C15 Co$_{2}$Nb was studied in BEEF-vdW, where its ΔE$_{f}$ equals -0.10 eV atom⁻¹. In the lab, it shows a formation enthalpy of -13.7 kcal/mol, or -0.198 eV/atom (298 K). chalcopyrite SnZnP$_{2}$ was studied in HSE06+D3, where its K$_{0}$ equals 80 GPa. Experiment gives it a bulk modulus of 69.4 GPa (chalcopyrite, 298 K).